Calculated properties

compound; symmetry; method; formation energy from the elements [eV/atom]
Ga2AlBP4; #156; vdW-DF3-opt1; -0.27